Calculated properties

According to r2SCAN meta-GGA, Sr3Cu3Zn2 [Cmcm] has a Cu 3d electron count per atom (filled states) of 9.9, a centroid of the occupied Cu 3d PDOS (E_F = 0) of -2.91 eV, a Zn 3d electron count per atom (filled states) of 10 and a centroid of the occupied Zn 3d PDOS (E_F = 0) of -7.48 eV. According to r2SCAN + spin-orbit coupling, RbK3(SO4)2 [P-3m1, trigonal] has a valence-band spin splitting of 0.00 meV, a k-linear spin-splitting coefficient of the valence band of 0.00 eV Å, a conduction-band spin splitting Δ_c of 0.00 meV and a SOC-induced spin-splitting parameter α (conduction band) of 0.00 eV Å. At the r2SCAN+rVV10 level, Rb3PuCl7 [Cm, monoclinic] shows a shortest Pu–Cl bond length of 2.64 angstrom and a shortest Rb–Cl bond length of 3.14 angstrom. According to r2SCAN meta-GGA, La3Ni4Sn2 [C2/m, monoclinic] has an elastic stiffness constant C44 of 35.8 GPa, an elastic stiffness constant C55 of 30.9 GPa, an elastic stiffness constant C66 of 23.0 GPa, an elastic stiffness constant C15 of -13.3 GPa, an elastic stiffness constant C25 of -1.3 GPa and an elastic stiffness constant C35 of 11.7 GPa. According to r2SCAN+rVV10, LaScSb2 [R-3m, rhombohedral] has an unscreened free-electron (Drude) plasma energy of 2.02 eV, a lowest plasmon excitation energy of 14.32 eV, a solar absorptance α_s (opaque) of 58 %, a fraction of daylight transmitted by a 10-nm-thick film of 33 %, a width of the hyperbolic region of 0.00 eV and a mean imaginary dielectric constant ε₂ due to interband transitions at wavelengths of 800 to 2500 nm of 11. According to r2SCAN+U, Rb2V3O8 [P4bm, tetragonal] has a ∂E_g/∂p of -27.0 meV/GPa, a theoretical ∂E_g/∂(ln V) of 0.85 eV, a theoretical logarithmic volume derivative of the minimum direct bandgap of 0.87 eV, a volume dependence of the magnetic moment, ∂ln m/∂ln V of 0.08 and a modulus of hydrostatic compression of 31.3 GPa. At the r2SCAN meta-GGA level, Sc2MnRh5B2 [P4/mbm, tetragonal] shows an elastic stiffness constant C11 of 312 GPa, an elastic stiffness constant C12 of 132 GPa, an elastic stiffness constant C13 of 147 GPa, an elastic stiffness constant C33 of 312 GPa, an elastic stiffness constant C44 of 100 GPa and an elastic stiffness constant C66 of 108 GPa. At the r2SCAN+rVV10 shifted to the HSE06 gap level, C10H6CoN6NaO8 [P-1, triclinic] shows a direct absorption edge (α = 1 μm⁻¹) of 3.82 eV, a theoretical absorption onset relative to the band gap of 0.10 eV, a direct absorption edge (α = 10 μm⁻¹) of 3.94 eV, a direct optical absorption coefficient α at λ = 589 nm of 0.00 per μm and a photovoltaic efficiency limit of a 0.5 μm film from direct optical transitions of 0.3 %.